DFT results

TaVN2 (space group Imm2)
functional: PBEsol
Voigt–Reuss–Hill shear modulus: 252.6 GPa
VRH Young's modulus: 612.8 GPa
Poisson's ratio (Voigt–Reuss–Hill average): 0.213
speed of sound (longitudinal, polycrystalline): 7.852 km s⁻¹
transverse elastic wave velocity in the polycrystal: 4.742 km s⁻¹
elastic Debye temperature θD: 734.2 K

SnGe2SiO8 (space group Pm)
functional: BLYP
hole effective mass mh* harmonically averaged over directions: 1.404 m_e

Ti3CN2 (space group C2/m)
functional: r²SCAN
smallest interatomic separation: 2.098 angstrom

HfZr2CN2 (space group Immm), (001) surface, 14.7 Å thick
functional: PBE
specific surface energy: 2.26 J m-2